DFT results

- PrCo₂Ga (P2/m, no. 10): r2SCAN (remark: 4f moments left out) d ln M/d ln V 1.22, modulus of hydrostatic compression 82.3 GPa
- β-PdCu: r2SCAN ε′(633 nm) -7.8, dielectric loss factor ε″ at 633 nm wavelength 20
- Sc6PtAs2 (P-62m): r2SCAN net μ<sub>spin</sub> (SOC) 4.61 μB per formula unit
- Rh2Cm5O12 (C2/m): r2SCAN magnitude of the spin contribution to the rhodium magnetic moment in the presence of SOC 0.46 μB, magnitude of the Cm spin magnetic moment with spin-orbit coupling 6.10 μB, net μ<sub>spin</sub> (SOC) 31.18 μB per formula unit
- Zr<sub>3</sub>MnPd<sub>12</sub> (P4/mmm, No. 123): r2SCAN distance between the nearest zirconium and palladium atoms 2.75 Å, distance between the nearest manganese and palladium atoms 2.79 Å, d<sub>NN</sub>(Pd–Pd) 2.79 Å
- Tl2RuCl6 (I4/mmm): r2SCAN+rVV10 theoretical bandgap 0.30 eV
- La<sub>2</sub>Ir<sub>4</sub>Ge<sub>3</sub>P (P-4m2, No. 115): r2SCAN ε′(633 nm) 1.0, dielectric loss factor ε″ at 633 nm wavelength 16
- Cu<sub>4</sub>Zr<sub>7</sub>S<sub>16</sub> (R3m, No. 160): r2SCAN shifted to the HSE06 gap theoretical offset of the absorption onset above the band gap 0.09 eV, direct-transition absorption onset at α = 10 × 10⁴ cm⁻¹ 1.97 eV, optical absorption coefficient for vertical transitions at a wavelength of 589 nm 11 per μm, ideal solar conversion efficiency of a 0.5 micron thick PV cell without phonon-assisted absorption 29.7 %